Computed values

compound  space group  case  functional  remark  result
OH-terminated anatase TiO₂(001) (4.7 terminal OH nm⁻²)  -  C atom (bonded to 2 H and 2 C; one of 2 alike) of intact adsorbed trimethyl(pyrrolidino)silane, adsorbate coverage of 0.78 per nm²  r²SCAN ΔSCF on r²SCAN+rVV10 geometries  not checked against measurements; the real surface's full reconstruction is left out; at best metastable, as a reacted form is lower  core-level C 1s binding-energy shift (relative to C bonded to 2 H and 2 C in gaseous SiMe3(NC4H8)) -0.35 eV; initial-state part of the C 1s shift (relative to C bonded to 2 H and 2 C in gaseous SiMe3(NC4H8)) 0.74 eV; final-state (screening) part of the C 1s shift (relative to C bonded to 2 H and 2 C in gaseous SiMe3(NC4H8)) -1.09 eV
extra O atom at an interstitial site near the amorphous HfO₂/amorphous InGaZn₄O₇ interface  -  2.4 Å deep in the a-HfO₂ layer measured from interface 1, with bonds to 3 Hf and 1 O when charged +2, and to 4 Hf when charged -2  HSE06  one site in one model; a metastable level; includes a wider rearrangement of the stack; the defect moves or rebonds away from this site; not converged with the cell's size; this method missed its lab check; includes rebonding  vertical level above valence band of amorphous InGaZn4O7 (charge -1 to -2) 3.11 eV; relaxation energy after the vertical transition (charge -1 to -2) 1.79 eV; mass-weighted displacement ΔQ between the charge states (-1/-2) 6.4 amu^½ Å
Hf(cyclo[CCHCHCHCH])(N(CH3)2)3 adsorbed on Si-terminated HfSi(210) (axes b < c < a)  -  -  rev-vdW-DF2  an adsorbate's ring lies on the surface, and has nearly left its metal  longest Hf-N bond length within the adsorbate 2.26 Å; longest C-N bond length within the adsorbate 1.49 Å; Hf-C bond length within the adsorbate 2.35 Å; longest C-C bond length within the adsorbate 1.46 Å
NbSi2  P6222  free-standing 1.2 nm thick (10-10) film, 17 atomic layers, both faces Si-terminated and cut 0.66 Å above the next Si layer, 300 K, current along [1-210], by projection on atomic spheres  r²SCAN  -  share of the ballistic conductance (layer 7 from the top, Si) 1.2 %; share of the ballistic conductance (layer 8 from the top, Si) 0.8 %; share of the ballistic conductance (layer 9 from the top, Nb) 14.2 %; share of the ballistic conductance (layer 10 from the top, Si) 0.6 %; share of the ballistic conductance (layer 11 from the top, Si) 1.3 %; share of the ballistic conductance (layer 12 from the top, Nb) 11.4 %
Ta2Si  I4/mcm  free-standing 1.17 nm thick (101) film, 18 atomic layers, both faces Ta-terminated and cut 0.34 Å above the next Si layer  RPBE on rescaled r²SCAN geometries  this method missed its lab check on elements' work functions  work function 3.87 eV
an O vacancy with added N near the interface of monoclinic HfO2(001) on amorphous SiO2  -  2.5 Å into the monoclinic HfO2 from interface 1  HISS  one site in one model; shallow levels aren't counted; includes a wider rearrangement of the stack; a more oxidized form may be more stable  stable charge with the Fermi level at the VBM of monoclinic HfO2 5 e; stable charge with the Fermi level at the CBM of monoclinic HfO2 -1 e
alpha-Al2O3  R-3c  La on Al's site next to interstitial O, charge +2, spin 1, about C1 symmetry, nucleus: Al with 5 O at 1.78 to 2.02 Å, 2.26 Å from the atom with the most spin  PBEsol on HSE06 geometries  the isotropic part lacks core polarization  isotropic ²⁷Al hyperfine coupling a -6.29 MHz; axial ²⁷Al hyperfine coupling b (A∥ = a + 2b) 0.33 MHz
La,Ti-codoped polar orthorhombic (Pca2_1) Hf₀.₅Zr₀.₅O₂ with La on 12.5% and Ti on 6.25% of the cation sites and compensating vacancies on 3.12% of the O sites  -  fully relaxed (zero stress), one Hf₁₃Zr₁₃La₄Ti₂O₆₂ SQS realization, single ferroelectric domain, Voigt axes 1 ∥ long lattice vector and 3 ∥ P counted from fluorite  r²SCAN  not checked against measurements  piezoelectric constant e31 -0.30 C/m²; piezoelectric constant e32 -0.54 C/m²; piezoelectric constant e15 0.11 C/m²; piezoelectric constant e24 0.76 C/m²
the gas-phase ligand exchange TiF4 + TiCl4 → TiClF3 + TiCl3F  -  -  ωB97M-V//ωB97X-D3(BJ)  not checked against measurements  reaction enthalpy at 298 K 2.2 kJ/mol; Gibbs energy of reaction at 100 °C and 1 bar -6.7 kJ/mol; Gibbs energy of reaction at 200 °C and 1 bar -9.2 kJ/mol; Gibbs energy of reaction at 300 °C and 1 bar -11.7 kJ/mol; Gibbs energy of reaction at 400 °C and 1 bar -14.3 kJ/mol
bare rutile GeO2(110)  -  reaction Ge(acac)* + Hacac(g) → Ge(acac)2* + H* (on O) at a top Ge atom (originally bonded to 5 O), 1.43 nm² cell  RPBE//r²SCAN+rVV10  not checked against measurements; a state may be metastable; sensitive to the slab's thickness  reaction energy of the ligand's uptake 1.18 eV
reaction [Cu(C₆H₄N₃)(H₂O)] + C₆H₄N₃⁻ ⇌ [Cu(C₆H₄N₃)₂]⁻ + H₂O in aqueous solution  -  ligand, in any protonation state: benzotriazole  r²SCAN-D4/SMD//B3LYP-D4 with no outer waters  the same calculation in ωB97M-V/SMD missed its lab check; the method's mean absolute error on like measurements is 10.1 log units  log10 of the binding constant at 25 °C 10.9
gallium mononitride  -  palladium replacing gallium, defect conc. 1E20/cm³, zero charge, 3 unpaired e⁻  PBEsol (partly with r²SCAN force constants) + T-matrix and Boltzmann transport  the same calculation in r2SCAN missed its lab check; leaves out scattering by the defect's spin or reorientation  lattice thermal conductivity at 300 K (perpendicular to c) 116 W/(m K); lattice thermal conductivity at 300 K (along c) 115 W/(m K)
In-Ga-O in the amorphous phase (In:Ga at. ratio 3:1)  -  In atom (bonded to 5 O and 1 H; to 6 O without the defect; 2.33 Å from the defect) at an O vacancy holding one H (charge +1; as H on metal; the missing O was bonded to 2 In and 2 Ga; nearest metals Ga at 1.9 Å, In at 2.3 Å, Ga at 2.4 Å, In at 2.5 Å and Ga at 3.4 Å)  r²SCAN  not checked against measurements; a learned potential made the glass; the structure isn't a minimum in HSE06; includes a lasting rearrangement of the glass; without the cell's charged background, about 0.2 eV higher per unit of positive charge; with the core hole its sign may differ  initial-state In 1s binding-energy shift (relative to its element's mean in the defect-free film) 0.40 eV; initial-state In 1s binding-energy shift (relative to the same atom without the defect) 0.62 eV
hydroxylated monoclinic ZrO₂(1̄11) with 4.5×10¹⁴ cm⁻² bridging OH groups  -  reaction O-Zr(C5H5)(NMe2)2* + O3 → O-Zr(C5H5)(NMe2)(NMeCH2-OOOH)* (oxidant's insertion; following O-H* + ZrCp(NMe2)3 → O-Zr(C5H5)(NMe2)2* + HNMe2; the grafted Zr is bonded to two O of the surface), slab model with a 1.33 nm² lateral cell  rev-vdW-DF2//r²SCAN+rVV10  not checked against measurements; an electron probably moves on adsorption; the surface has already gained unpaired spins  adsorption energy before reaction (negative if bound) -1.03 eV
erbium-doped tetragonal ZrO₂ (space group P42/nmc) with Er on 6.25% of its cation sites and compensating vacancies on 1.56% of its O sites  -  ε_xx = ε_yy = 0% referred to the polar phase's (111) plane, this phase's own lowest-energy orientation, one SQS realization, Zr₃₀Er₂O₆₃  LDA  the same calculation in r2SCAN+rVV10 missed its lab check  energy relative to the polar Pca21 film -17.6 meV per formula unit
amorphous 2:3:1 indium-gallium-zinc oxide  -  12 Zn atoms, undefected host, quenched structure no. 8  LAK on r²SCAN geometries  such values missed their lab check; a learned potential made the glass  mean size of the quadrupole coupling C_Q of ⁶⁷Zn (over all) 21.7 MHz; mean size of the quadrupole coupling C_Q of ⁶⁷Zn (over the 10 bonded to 4 O) 24.4 MHz
titanium(IV) carbide  No. 225  germanium replacing titanium, element-rich limits at μ_i = μ_i(pure element) or where a vacancy formation energy reaches zero, other compounds neglected  PBEsol on r²SCAN geometries  not checked against measurements  solution energy (Ti-rich, Ge from bulk Ge) 4.81 eV; solution energy (C-rich, Ge from bulk Ge) 4.14 eV
titanium(III) nitride  No. 225  ordered alloy with copper at a site fraction x = 1/8 on the titanium sublattice, charge-neutral Ti₇CuN₈ cell with R3m symmetry, under [100] uniaxial tensile stress, remaining stresses zero  RPBE  not checked against measurements; the cell distorts with no load, and only one orientation of that was followed; earlier instabilities weren't tested; the pure host has one before its peak  ideal tensile strength (first peak of the true stress) 14.8 GPa; engineering tensile strain at the peak stress 8.2 %; change in the ideal tensile strength from the pure host's -47.9 %
aluminium nitride  -  zinc-beryllium pair (Zn_Al–Be_Al), charge +1, spin 3/2, about Cs symmetry, nucleus: Be with 3 N at 1.69 to 1.77 Å, part of the defect, 2.56 Å from the atom with the most spin  PBEsol on HSE06 geometries  a lower, rearranged state exists; a state with opposed spins is lower; the ground state is unsure; not a gapped ground state in this method  isotropic ⁹Be hyperfine coupling a 0.30 MHz; axial ⁹Be hyperfine coupling b (A∥ = a + 2b) 0.28 MHz; quadrupole coupling eQVzz/h of ⁹Be 1.88 MHz; net spin on the atom (in its Voronoi cell) 0.019 electrons
C_Si defect near the SiO₂/4H-SiC interface, polar-face model 3  -  1.6 Å into the 4H-SiC from interface 2, the C face, (000-1), of 4H-SiC against SiO2, at a site bonded to 4 C, Fermi level at the VBM of 4H-SiC, against graphite and Si  HSE06  one site in one model; includes a wider rearrangement of the stack; not checked against measurements  formation energy (charge -2) 8.41 eV
amorphous 1:3:6 indium-gallium-zinc oxide  -  O atom (bonded to 1 In, 1 Ga and 2 Zn; 2.89 Å from the defect) at interstitial H (charge -1; as a hydroxyl; nearest metals Zn at 2.3 Å, Zn at 2.3 Å, Zn at 2.6 Å, Zn at 2.7 Å and In at 2.8 Å)  HSE06 on r²SCAN geometries  such values missed their lab check; a learned potential made the glass; metals trap two of the electrons, and in HSE06 such forms are almost never as stable as charge +1  quadrupole coupling C_Q of ¹⁷O 4.15 MHz
single O atom adsorbed on V(110)  -  -  PBEsol  the same calculation in r2SCAN+rVV10 missed its lab check on barriers  hopping diffusion barrier in the easiest direction 0.562 eV
Ga-Zn-O in the amorphous phase (Ga:Zn at. ratio 1:5)  -  O atom (bonded to 1 Ga and 3 Zn; 3.78 Å from the defect) at an O vacancy holding one H (charge -1; as H on metal; the missing O was bonded to 1 Ga and 3 Zn; nearest metals Ga at 1.6 Å, Zn at 1.8 Å, Zn at 2.1 Å, Zn at 2.7 Å and Ga at 3.2 Å)  HSE06 on r²SCAN geometries  such values missed their lab check; a learned potential made the glass; metals trap two of the electrons, and in HSE06 such forms are almost never as stable as charge +1  quadrupole coupling C_Q of ¹⁷O 1.34 MHz
cation-codoped polar orthorhombic Hf₀.₅Zr₀.₅O₂ containing Sc (12.5% of cation sites) and W (6.25% of cation sites)  -  fully relaxed (zero stress), one Hf₁₃Zr₁₃Sc₄W₂O₆₄ SQS realization, single ferroelectric domain, Voigt axes 1 ∥ long lattice vector and 3 ∥ P counted from fluorite  PBEsol  not checked against measurements  elastic constant C44 81 GPa; elastic constant C55 76 GPa; elastic constant C66 113 GPa